Within r²SCAN+rVV10, MgB (R-3m, no. 166) is found to have a G of 66 GPa and a Young's modulus of 162 GPa. The (001) surface plane of trizinc diarsenate (Zn3(AsO4)2) (P21/c, no. 14) was studied in HSE06, as a correction to r²SCAN+rVV10 (remark: a learned potential puts a cut that couldn't be used 0.13 J/m² lower), where its HSE06 ionization potential equals 8.27 eV and its EA (HSE06, most stable surface) equals 3.87 eV. Within an optimally tuned hybrid with spin-orbit coupling, AgMg2InTe4 (I-42m) is found to have a calculated Eg of 2.28 eV. geikielite (MgTiO3) (R-3) was studied in G₀W₀@r²SCAN, where its calculated difference between the direct and fundamental G0W0 band gaps without excitonic effects equals 0.02 eV. Within r²SCAN+U, the (11-1) surface of Ni15RhSi8O32 (P-1) (another cut) (remark: may be polar) is found to have a surface formation energy of 1.82 J m-2. Within HSE06, TiSn7O16 (Immm, no. 71) is found to have a formation energy from the elements of -1.86 eV atom⁻¹. RaV2O6 (Pnma) was studied in HSE06, where its calculated direct band gap equals 4.40 eV. Sb4Te3 (R-3m, no. 166) was studied in r²SCAN+D4, where its crystal density equals 6.37 g/cm3, its formation energy with respect to competing phases equals 2 meV/atom and its total density of states (TDOS) at EF equals 0.04 per eV per atom. The Sb_{Si} defect in silicon(IV) oxide (SiO2) (Ibam, no. 72) was studied in the study of a defect (r²SCAN, against HSE06's band edges), where its defect formation energy (DFE) with EF at the center of the band gap, under defect-favoring growth conditions equals 2.41 eV. ilmenite-type sodium metabismuthate was studied in optB86b-vdW, where its formation energy from the elements equals -1.28 eV atom⁻¹. ScSe3 (Cmcm, no. 63) was studied in r²SCAN+D4, where its exfoliation energy (E_exf) equals 21.1 meV/Å^2 and its exfoliation energy excluding the vdW contribution equals 5.85 meV/Å^2. Within r²SCAN+rVV10, CuCd2InSe4 (Cm, no. 8) is found to have a G of 17 GPa and a Young's modulus of 47 GPa. the Mn3CoB4(101) surface (Pm, no. 6) was studied in r²SCAN, where its non-dissociative H2O adsorption energy with the r2SCAN functional equals -0.50 eV. Within r²SCAN, huntite-type yttrium aluminium borate is found to have a net spin moment of 0.00 μ_B/atom. Within r²SCAN, Sr4Ti4O11 (Amm2, no. 38) is found to have a G of 93 GPa and a Young's modulus of 234 GPa. Within r²SCAN, SrAs2O6 (P63/mcm, no. 193) is found to have a G of 63 GPa and a Young's modulus of 161 GPa.